Formula; System; Functional; Remark; Result
pristine TiN(100); reaction Ru(acac)2(CO)2 → Ru(acac)(CO)2* + acac* (Ru(acac)2(CO)2 = bis(acetylacetonato)dicarbonylruthenium), supercell area 1.78 nm², p_gas = 10 Pa; transition-state theory on rev-vdW-DF2//r2SCAN+rVV10; "this method missed its lab check on sticking probabilities; from a constrained structure, not a true saddle; the adsorbed molecule has a nearly broken bond; with estimated vibrations"; "lg(r_net / s⁻¹) per site, competing pathways excluded, T = 150 °C -28.7; lg(r_net / s⁻¹) per site, competing pathways excluded, T = 250 °C -21.1; lg(r_net / s⁻¹) per site, competing pathways excluded, T = 350 °C -16.0; lg(r_net / s⁻¹) per site, competing pathways excluded, T = 450 °C -12.3"
amorphous SiO2 with 4.1 OH per 100 Å² of surface; "reaction O-[C3H9Si]* + ZrCp(NMe2)3 → O-Zr(C5H5)(NMe2)2* + [C3H9Si]NMe2 (ZrCp(NMe2)3 = (cyclopentadienyl)tris(dimethylamido)zirconium) at a full inhibitor layer of (dimethylamino)trimethylsilane (bound by SiMe3(NMe2) + H* → SiC3H9* + C2H7N; 2.8 per nm²), less one molecule per cell,, supercell area 1.45 nm², p_gas = 10 Pa"; transition-state theory on ωB97M-V//r2SCAN+rVV10; "not checked against measurements; a higher saddle may lie on the way; a spectator ligand has slipped on or left its metal; from a constrained structure, not a true saddle; one patch of a glass that a learned potential made; the slab has a lower form; with estimated vibrations"; "lg(r_net / s⁻¹) per site, competing pathways excluded, T = 150 °C -25.5; lg(r_net / s⁻¹) per site, competing pathways excluded, T = 250 °C -21.3; lg(r_net / s⁻¹) per site, competing pathways excluded, T = 350 °C -18.4"
clean (110) facet of W; "reaction Mo(CO)6 → Mo(CO)5* + CO* at a full inhibitor layer of aniline (bound by aniline → C6H6N* + ½ H2; 2.7 per nm²), less one molecule per cell,, supercell area 1.48 nm², p_gas = 10 Pa"; transition-state theory on r2SCAN+rVV10; "not checked against measurements; an upper limit; other bonds change too; with estimated vibrations"; "lg(r_net / s⁻¹) per site, competing pathways excluded, T = 150 °C 4.2; lg(r_net / s⁻¹) per site, competing pathways excluded, T = 250 °C 4.2; lg(r_net / s⁻¹) per site, competing pathways excluded, T = 350 °C 4.1"
Ru(0001), with a quarter layer of O in hcp hollows (2×2); reaction MoCl5 → MoCl4* + Cl*, 1.01 nm² cell, gas at 10 Pa; transition-state theory on r2SCAN+rVV10; this method missed its lab check on sticking probabilities; "lg(r_net / s⁻¹) per site, competing pathways excluded, T = 150 °C 4.2; lg(r_net / s⁻¹) per site, competing pathways excluded, T = 250 °C 4.1; lg(r_net / s⁻¹) per site, competing pathways excluded, T = 350 °C 4.1; lg(r_net / s⁻¹) per site, competing pathways excluded, T = 450 °C 3.9"
clean (111) facet of Cu; "reaction Ru(dmpd)2 → C14H21Ru* + H* (by C-H scission; Ru(dmpd)2 = bis(2,4-dimethylpentadienyl)ruthenium) at a full inhibitor layer of butanethiol (bound by BuSH → C4H9S* + ½ H2; 6.1 per nm²), less one molecule per cell,, supercell area 1.48 nm², p_gas = 10 Pa"; transition-state theory on optB88-vdW//r2SCAN+rVV10; "not checked against measurements; a higher saddle may lie on the way; a product has no bond to the surface, and might desorb; a surface atom is drawn up, over an unknown barrier; an unconfirmed saddle; assumes that the H is carried off; with estimated vibrations"; "lg(r_net / s⁻¹) per site, competing pathways excluded, T = 150 °C -31.9; lg(r_net / s⁻¹) per site, competing pathways excluded, T = 250 °C -26.0; lg(r_net / s⁻¹) per site, competing pathways excluded, T = 350 °C -21.9"
amorphous HfO2 with 6.7 OH per 100 Å² of surface; "reaction MoCl5 → MoCl4* + Cl* at a full inhibitor layer of bis(dimethylamino)dimethylsilane (bound by SiMe2(NMe2)2 + H* → SiC4H12N* + C2H7N; 1.7 per nm²), less one molecule per cell,, supercell area 1.19 nm², p_gas = 10 Pa"; transition-state theory on optB88-vdW//r2SCAN+rVV10; "not checked against measurements; from a constrained structure, not a true saddle; in the adsorbed product the ligand only bridges to the surface; its electronic state is in doubt; no saddle was found; one patch of a glass that a learned potential made; the product can fall back, so it assumes a further step that takes 1 s; with estimated vibrations"; "lg(r_net / s⁻¹) per site, competing pathways excluded, T = 250 °C 4.1; lg(r_net / s⁻¹) per site, competing pathways excluded, T = 400 °C 1.0; lg(r_net / s⁻¹) per site, competing pathways excluded, T = 550 °C -1.7"
amorphous MoO3 with 4.1 OH per nm² (a model of molybdenum's native oxide); "reaction Ru(EtCp)2 → C14H17Ru* + H* (by C-H scission; Ru(EtCp)2 = bis(ethylcyclopentadienyl)ruthenium) at a full inhibitor layer of bis(dimethylamino)dimethylsilane (bound by SiMe2(NMe2)2 + H* → SiC4H12N* + C2H7N; 2.0 per nm²), 1.46 nm² cell, gas at 10 Pa"; transition-state theory on HSE06-D3(BJ)//r2SCAN+rVV10; "not checked against measurements; a structure isn't fully relaxed; from a constrained structure, not a true saddle; its electronic state is in doubt; one patch of a glass that a learned potential made; the product can fall back, so it assumes a further step that takes 1 s; with estimated vibrations"; "lg(r_net / s⁻¹) per site, competing pathways excluded, T = 150 °C -17.2; lg(r_net / s⁻¹) per site, competing pathways excluded, T = 250 °C -14.0; lg(r_net / s⁻¹) per site, competing pathways excluded, T = 350 °C -12.2"
clean (0001) facet of Co; "reaction [C4H9O3P]H* + Hf(NMe2)4 → [C4H9O3P]Hf(NMe2)3* + HNMe2 (Hf(NMe2)4 = tetrakis(dimethylamido)hafnium) at a full inhibitor layer of butylphosphonic acid (bound by BuPO3H2 → PC4H10O3* + ½ H2; 5.4 per nm²), supercell area 1.47 nm², p_gas = 10 Pa"; transition-state theory on rev-vdW-DF2//r2SCAN+rVV10; "not checked against measurements; a structure isn't fully relaxed; from a constrained structure, not a true saddle; the final products' energy is unknown; with estimated vibrations"; "lg(r_net / s⁻¹) per site, competing pathways excluded, T = 150 °C -58.0; lg(r_net / s⁻¹) per site, competing pathways excluded, T = 250 °C -47.9; lg(r_net / s⁻¹) per site, competing pathways excluded, T = 350 °C -41.1"
Co native oxide surface model: wurtzite CoO(0001), 5.7 OH/nm², all bridging; "reaction MoO2Cl2 → MoO2Cl* + Cl* at a full inhibitor layer of acetylacetone (enol) (bound by Hacac + OH* → C5H7O2* + H2O; 2.8 per nm²), supercell area 1.40 nm², p_gas = 10 Pa"; transition-state theory on optB88-vdW//r2SCAN+rVV10; "not checked against measurements; a lower path may exist; from a constrained structure, not a true saddle; its electronic state is in doubt; the product can fall back, so it assumes a further step that takes 1 s; the top may be a constrained point on the way into the layer; this method nearly closes the oxide's gap; with estimated vibrations"; "lg(r_net / s⁻¹) per site, competing pathways excluded, T = 250 °C -4.2; lg(r_net / s⁻¹) per site, competing pathways excluded, T = 400 °C -2.6; lg(r_net / s⁻¹) per site, competing pathways excluded, T = 550 °C -2.0"
Si(110), with one H on each top Si atom; reaction MoCl5 → MoCl4* + Cl* (opening one of the surface's Si-Si bonds), 1.25 nm² cell, gas at 10 Pa; transition-state theory on HSE06-D3(BJ)//r2SCAN+rVV10; "r2SCAN+rVV10 missed its lab check on sticking probabilities; a higher saddle may lie on the way; a spin crossing wasn't calculated; its electronic state is in doubt; other bonds change too; the product can fall back, so it assumes a further step that takes 1 s; with estimated vibrations"; "lg(r_net / s⁻¹) per site, competing pathways excluded, T = 150 °C -10.8; lg(r_net / s⁻¹) per site, competing pathways excluded, T = 250 °C -11.4; lg(r_net / s⁻¹) per site, competing pathways excluded, T = 350 °C -11.7; lg(r_net / s⁻¹) per site, competing pathways excluded, T = 450 °C -12.0"